Calculated properties

When the band of the O-H stretch of OH bonded to B and Hf (mixed with the O-H stretch of weakly hydrogen-bonded OH bonded to Si; one mode per cell) at the reacting site after the step B-O-H* + HfCl4 → B-O-HfCl3* + HCl (earlier: BCl3 binds at O-H and loses Cl as HCl, then H2O replaces the grafted group's Cl with OH, releasing HCl (twice)) on α-cristobalite SiO2(101) with 4.9 single silanols per nm² (1.6 nm² cell) is calculated with GGA-PBEsol (remark: such values missed their lab check in r2SCAN+rVV10; the product may have lower forms), the harmonic frequency ω is 3663 cm^-1.